Task: estimate the N12 result for the ordered Sc0.5In0.5N(11-20) surface (space group P3m1) (5.3 Å thin film).
Answer: ionisation energy 4.18 eV

Task: estimate the HSE result for the (010) surface of K2TlBr3 (space group Immm) (6.5 Å film).
Answer: ionisation energy 6.28 eV

Task: estimate the r²SCAN result for the (100) surface of KCaAs (space group P4/nmm) (12.7 Å film).
Answer: ionisation energy 3.53 eV

Task: estimate the EV93 result for the PtGeTe(001) surface (space group P213) (9.4 Å thin film).
Answer: ionisation energy 4.21 eV

Task: estimate the GGA-PBEsol result for the CsMo3S3(0001) surface (space group P63/m) (4.4 Å thin film).
Answer: ionisation energy 4.13 eV

Q: What does HSE give for the Cs4ZnAs2(11-20) surface (space group R-3m) (15.4 Å thin film)?
A: The ionisation energy is 2.62 eV.

Q: What does optB88-vdW give for the (010) surface of KHO (space group P21/c) (7.9 Å film)?
A: The ionisation energy is 3.84 eV.

Q: What does GGA-PBEsol give for the α-sodium monouranate(100) surface (5.7 Å thin film)?
A: The ionisation energy is 5.41 eV.